DFT results

Compound; Functional; Remark; Reaction energy (each species adsorbed separately) [eV]
surface reaction HCOOH* + O* ⟶ HCOO* + OH* on the Ru(10-11) slab; RPBE//rev-vdW-DF2; not checked against measurements; -0.72